near-interface regular Si-Si bond in Si4O5N2 on Si(001), 1.0 Å into the Si from interface 1, total charge 0, reaction: Si-Si + HF → Si-F + H-Si | r2SCAN+rVV10 (remark: one path at one site in one model; not checked against measurements) | relative energy of the initial state (zero: separated neutral site and HF gas molecule) -0.41 eV | transition-state energy relative to the isolated neutral site and gas-phase HF 0.91 eV | FS energy referenced to the separated reactants, neutral site and gas-phase HF -0.95 eV
regular zinc-oxygen bond near the interface of amorphous HfO2 on amorphous InGaZn4O7, 1.9 Å into the amorphous InGaZn4O7 from interface 2, total charge 0, reaction: among the atoms of Zn-O + HF, a step that breaks Zn-O, Zn-F, O-Hf, Hf-O and O-H and forms Zn-F, O-Hf, O-H and Hf-O | DFT-r2SCAN (remark: one path at one site in one model; may include a change elsewhere in the stack; an end point may not be fully relaxed; not checked against measurements) | relative energy of the initial state (zero: separated neutral site and HF gas molecule) -1.23 eV | FS energy referenced to the separated reactants, neutral site and gas-phase HF -0.83 eV
regular Si-O bond near the interface of SiO2 on the polar faces of GaN, 1.3 Å into the amorphous SiO2 from interface 1, the Ga face, (0001), of GaN against SiO2, total charge 0, reaction: Si-O + HF → Si-F + H-O | r2SCAN+rVV10 (remark: one path at one site in one model; not checked against measurements) | relative energy of the initial state (zero: separated neutral site and HF gas molecule) -0.95 eV | transition-state energy relative to the isolated neutral site and gas-phase HF 1.04 eV | FS energy referenced to the separated reactants, neutral site and gas-phase HF -1.25 eV
an O vacancy near the interface of GeO2 on Ge(001), 0.6 Å into the amorphous GeO2 from interface 1, total charge 0, reaction: Ge-Ge + HF → Ge-F + H-Ge | DFT-HSE06 (remark: one path at one site in one model; the bonds that change differ from those named; may include a change elsewhere in the stack; not checked against measurements) | relative energy of the initial state (zero: separated neutral site and HF gas molecule) -0.16 eV | transition-state energy relative to the isolated neutral site and gas-phase HF 0.84 eV
regular aluminum-oxygen bond near the interface of amorphous ZrO2 on amorphous Al2O3, 1.0 Å into the amorphous Al2O3 from interface 1, total charge 0, reaction: among the atoms of Al-O + HF, a step that breaks Zr-F, Zr-F, O-Al, O-H and Al-O and forms O-H, Al-F and Al-F | DFT-r2SCAN (remark: one path at one site in one model; an end point may not be fully relaxed; not checked against measurements) | relative energy of the initial state (zero: separated neutral site and HF gas molecule) -0.32 eV | FS energy referenced to the separated reactants, neutral site and gas-phase HF -0.48 eV
a regular Ga-O bond near the interface of amorphous Al2O3 on amorphous InGaZnO4, 2.3 Å into the amorphous InGaZnO4 from interface 1, total charge 0, reaction: among the atoms of Ga-O + HF, a step that breaks Ga-O and O-H and forms O-H | r2SCAN+rVV10 (remark: one path at one site in one model; not checked against measurements) | relative energy of the initial state (zero: separated neutral site and HF gas molecule) -0.57 eV | FS energy referenced to the separated reactants, neutral site and gas-phase HF -0.71 eV
an O vacancy near the interface of SiO2 on the polar faces of 4H-SiC, 5.2 Å into the amorphous SiO2 from interface 1, the Si face, (0001), of 4H-SiC against SiO2, total charge 0, reaction: Si-Si + HF → Si-F + H-Si | RPBE (remark: one path at one site in one model; not checked against measurements) | relative energy of the initial state (zero: separated neutral site and HF gas molecule) 0.24 eV | transition-state energy relative to the isolated neutral site and gas-phase HF 1.82 eV | FS energy referenced to the separated reactants, neutral site and gas-phase HF -1.35 eV
regular gallium-oxygen bond near the interface of amorphous HfO2 on amorphous InGa3Zn2O8, 2.2 Å into the amorphous InGa3Zn2O8 from interface 1, total charge 0, reaction: Ga-O + HF → Ga-F + H-O | r2SCAN+rVV10 (remark: one path at one site in one model; the bonds that change differ from those named; an end point may not be fully relaxed; the path dips below its start; not checked against measurements) | relative energy of the initial state (zero: separated neutral site and HF gas molecule) -0.51 eV